Simulation summary

elementary step cyclo[C(CHCH2)CHCHCHCH]* → cyclo[C(CHCH)CHCHCHCH]* + H* on the Ru(0001) surface
functional: rev-vdW-DF2
breaking C-H bond distance at the TS: 1.59 Å
transition-state imaginary-mode wavenumber with immobile slab atoms, sign dropped: 830 cm⁻¹
net Bader charge of the adsorbate at the transition state: -0.71 e
E_ZPE(TS) − E_ZPE(IS): -0.15 eV